First-principles data

[r2SCAN+D3(BJ)] ordered In0.75Al0.25Sb0.75P0.25 [P3m1, trigonal] (remark: doubtful: it includes the strain energy of another functional's geometry): energy of formation = -0.20 eV/atom